First-principles data

crystal  symmetry  case  theory  remark  result  expt.
Ga2AgAu4La  R-3m, No. 166  -  PBEsol  -  theoretical E_gap 0.00 eV  -
InSb5Te9  Cm, No. 8  2D sheet, 1-layer-thick film  r2SCAN+D3(BJ)  doubtful  VBM depth below vacuum 5.12 eV  -
Zr2HfO  Pnna, No. 52  neutral Vac_Hf, 32 atoms per supercell  HSE06  -  electronic density of states near the Fermi level (within about 0.4 eV) 0.413 states/eV per atom  -
Nb4Sr2Ba3O15  P3m1, No. 156  -  PBEsol  -  E_form -3.06 eV per atom  -
ScWCr4  F-43m  -  HSE06  -  bulk elastic modulus 244 GPa  -
BiVO4  C2  -  r2SCAN  -  cell parameter a 7.733 angstrom; b 5.484 angstrom; c-axis lattice parameter 5.263 angstrom; ρ 5.803 g/cc; mean nearest-neighbour distance 1.781 angstrom; β (conventional cell) 123.8 degrees  BiVO4 (pucherite, Pbcn): density 6.63 g/cm³ (calculated from unit cell, X-ray)
Pt2ScLaGe2  P-3m1, No. 164  -  r2SCAN  -  E_form -1.21 eV per atom  -
RbZnP  P63/mmc  -  r2SCAN+D4  -  E_form -0.53 eV per atom  -